Computed values

| Compound | System | Theory | Remark | Result |
|---|---|---|---|---|
| single Al adatom on monolayer h-BN under 3% of biaxial tension | - | rev-vdW-DF2 | the same calculation in r2SCAN+rVV10 missed its lab check on metal adatoms | adatom adsorption energy, E_ads = E(slab+atom) − E(slab) − E(atom) -0.386 eV |
| reaction Al(CH3CH(CH2)CH3)3I* → Al(CH3CH(CH2)CH3)2I* + CH3CH(CH2)CH3* on Al/Cu-terminated θ-CuAl2(101) | - | rev-vdW-DF2 | this method missed its lab check; an earlier saddle may be higher; only an estimate, as no saddle converged | E_a from the adsorbed reactant 0.35 eV |
| a-In–Ga–Zn–O with cation ratio In:Ga:Zn = 3:2:1 | In atom (neighbours O at 2.12, 2.12, 2.14, 2.18 and 2.19 Å; nearest metal In at 3.10 Å; 3.3 Å from the defect) at interstitial H (charge +1; as a hydroxyl; nearest metals In at 2.4 Å, In at 2.6 Å, Ga at 3.0 Å, In at 3.1 Å and In at 3.3 Å) | r²SCAN | such values missed their lab check, which had only other elements; a learned potential made the glass | ¹¹⁵In quadrupolar coupling constant C_Q 266 MHz; asymmetry parameter η of the electric field gradient tensor 0.02 |
| gaseous Si(OH)2(OMe) | name: dihydroxo(methoxo)silicon | G0W0@ωB97X-D3(BJ)//ωB97X-D3(BJ) | not checked against measurements | binding energy of occupied level 7, counted from the highest, with levels of like energy grouped 13.1 eV; binding energy of occupied level 8, counted from the highest, with levels of like energy grouped 13.6 eV; binding energy of occupied level 9, counted from the highest, with levels of like energy grouped 13.9 eV; binding energy of occupied level 10, counted from the highest, with levels of like energy grouped 14.0 eV; binding energy of occupied level 11, counted from the highest, with levels of like energy grouped 14.6 eV; binding energy of occupied level 12, counted from the highest, with levels of like energy grouped 15.8 eV |
| decomposition of SiH3CH3* to CH3* + SiH3* on t-MoSi2(112) with Si termination and a precoverage of 6.5 Br/nm² | surface cell area 1.24 nm² | harmonic transition-state theory on r²SCAN+rVV10//rev-vdW-DF2 | the same calculation in rev-vdW-DF2 missed its lab check on clean surfaces' barriers; the surface itself rearranges; the layer rearranges into a higher form than its reference, and a lower one may exist; the layer has a lower arrangement that the search missed | log10 of the reverse rate coefficient in s⁻¹ per surface site at 300 °C, for unit coverages of the reacting species -11.8 |
| Al2O3 on the cation-terminated (001) face of In0.5Ga0.5As | In atom (bonded to 1 O at 2.37 Å, 2 As at 2.77 to 2.79 Å and 1 Al at 2.79 Å; 1.4 Å from the defect's centre; 0.1 Å into the amorphous Al2O3 from the interface) at an O vacancy (charge 0; 0.8 Å into the amorphous Al2O3 from the interface) in a stack | r²SCAN ΔSCF on HSE06 geometries | atoms' shifts narrowly missed their lab check; one small model of the interface; the alloy is an ordered stand-in; atoms move off their sites | defect-induced shift in the In 3d binding energy of the same atom -0.50 eV |
| pristine Rh(111) | ordered monolayer of the phosphonic acid C11H26NO3P (R-PO(OH)2 → RPO3H* + ½ H2, R = 11-aminoundecyl), 4.6 molecules/nm², 2 per cell | r²SCAN+rVV10 on rev-vdW-DF2 geometries | this kind of calculation missed its lab check; such changes were mostly too negative | work function shift ΔΦ on coating -1.56 eV |
| wurtzite AlN | Ge_Al–H_i center, charge -1, spin 1/2, about Cs symmetry, nucleus: Al with 4 N at 1.85 to 1.90 Å, 3.18 Å from the atom with the most spin | r²SCAN on HSE06 geometries | this charge is never the stable one | quadrupole coupling constant C_Q(²⁷Al) -3.81 MHz; Voronoi spin population of the atom -0.001 electrons |